DFT results

Calculations on Sr4ZnIn (space group P4/mmm) (-2.4% uniaxial strain along [001]) with mBEEF yield a calculated bandgap energy of 0.00 eV.

With WC, we obtain for Ag2Cu (space group P4/nmm) a DOS within ~0.2 eV of E_F of 0.279 states/eV per atom.

With DFT-r2SCAN, we obtain for Ge2Ir2LaMg (space group P-3m1) a bulk resistivity at room temperature of 29.8 uOhm cm.

Calculations on Cd4HgSeTe4 (space group I-4) with DFT-r2SCAN yield an effective mass of electrons of 0.07 m0.

Calculations on PdRuSc2 (space group Fm-3m) with DFT-PBEsol yield a bulk resistivity at room temperature of 5.0 uOhm cm.

Calculations on Al2O6Sr3 (space group I4/mmm) with DFT-HSE06 yield a calculated bandgap energy of 3.65 eV. In experiments on Al2O6Sr3 (Pa-3), the band gap is 6.3 eV.

Calculations on GaNbRu2 (space group Fm-3m) (lattice parameters set to VRu2Ga values) with DFT-HSE06 yield a minimum optical phonon frequency ω_min at the Γ point (imaginary modes negative) of 239.9 cm-1.

Calculations on SnSi3 (space group P-4m2) (at 1 GPa) with PBEsol on HSE06 bands with spin–orbit coupling (remark: doubtful) yield an isotropically averaged electron mobility μ_e at 300 K of 1949 cm²/(V s), a μ_e,ab (300 K) of 1356 cm²/(V s), an electron mobility parallel to c at 300 K of 3136 cm²/(V s), a directionally averaged hole mobility at 300 K of 3517 cm²/(V s), a μ_h in the basal plane at 300 K of 3534 cm²/(V s) and a hole mobility along the c axis at 300 K of 3483 cm²/(V s).

Calculations on F6NiPd (space group R-3) with PBE0 yield a mean atomic volume of 12.2 A^3/atom.

Calculations on CCo2 (space group Pnnm) (-2.25% (001) biaxial strain, out-of-plane dimension fixed) with WC yield a DOS within ~0.2 eV of E_F of 0.864 states/eV per atom.

With TASK, we obtain for Al6As5Sb (space group Pmm2) (lattice parameters set to Ga6As5Sb values) a calculated min. direct gap of 1.752 eV.

With DFT-r2SCAN, we obtain for Cd3Hg2Se4Te (space group Cm) a lattice parameter a of 22.91 Å, a lattice constant b of 4.420 Å, a unit-cell edge length c of 6.210 Å, a crystal density of 6.483 g/cm³, a nearest-neighbor distance averaged over all atoms of 2.675 Å and a conventional unit cell angle β of 105.7 degrees.

With HSE03, we obtain for Hf2AlSi2 (space group Immm) (+0.8% biaxial strain in the (010) plane) a calculated bandgap energy of 0.00 eV.

With DFT-PBEsol, we obtain for CaIr2Nb2 (space group I4/mmm) a calculated bandgap energy of 0.00 eV.

Calculations on CrMn2Ta2Ti (space group C2/m) (lattice parameters set to Ta2CrMn2Co values) with BLYP yield a DOS within ~0.2 eV of E_F of 1.043 states/eV per atom.

Calculations on ordered Sr2Ge0.5Sn0.5 (space group R-3m) with DFT (LDA) yield a mean atomic volume of 37.3 A^3/atom.